Calculated properties

Crystal & Symmetry & Method & DOS near E$_{F}$ (about ±0.4 eV) [states/eV per atom] \\
\hline
intermetallic LaPd$_{4}$Zn$_{8}$ & No. 12 & TM & 0.469 \\